Simulation summary

crystal, symmetry, system, theory, remark, result
tetragonal Hf4CoBi2, I4/mcm, -, HSE06, doubtful: it includes the strain energy of another functional's geometry, energy of formation -0.27 eV/atom
rhombohedral K3Na3As2PH3, R3, -, DD-RSH-CAM, -, calculated band gap 2.00 eV
gamma-lead tetragermanate, -, -, GW (G0W0 from PBEsol), -, calculated widest gap near the Fermi level 5.218 eV; calculated gap between filled and empty levels 5.218 eV
tetragonal ScV2 (110) surface, I4/mmm, 11.2 Å thin film, r2SCAN, -, work function 3.98 eV
InCrS3, -, "chlorine-for-sulfur substitution (next to 1 Cr and 2 In) in a sheet, 1/12 substitution", PBEsol+SOC, -, "net spin moment of the cell 13 μB; largest spin moment on one atom 3.383 μB; largest orbital moment on one atom, in size 0.025 μB"
Ta3MoW2Al2, I4mm, -, r2SCAN, -, transverse speed of sound in a polycrystal 2.490 km/s; elastic Debye temperature 326.5 K
orthorhombic Zr3Ti3V4Si6, Amm2, "neutral silicon monovacancy (next to 2 Si, 2 Ti, 4 V and 3 Zr), 32-atom supercell", r2SCAN, -, mean outward shift of the defect site's first shell of neighbours -0.042 Å; largest shift of a host atom 0.524 Å
monoclinic ordered In0.25Ga0.75Se, Cm, "sheet, 1 monolayer", HSE06+D3, -, mean distance to the nearest neighbour 2.480 Å; height between the outermost atoms 5.039 Å; lattice constant a 3.821 Å; lattice constant b 6.630 Å
orthorhombic YSc3O6, Pmn21, -, HSE06, -, volume 11.1 Å³/atom
trigonal Cs3ClBr2 (10-10) surface, P-3m1, 8.7 Å thin film, PBEsol+D3(BJ), -, electron affinity 1.07 eV
Au3Sn2Sb, -, "(110) film, about 13 Å thick (on the ordered crystal's own axes), with Si for the outermost Sn", MS-B86bl, -, calculated band gap 0.00 eV
Ca2IrInN, P4/mmm, "Al substituting for In, 1 in 6", HISS, -, density of states within about 0.4 eV of the Fermi level 0.356 states/eV per atom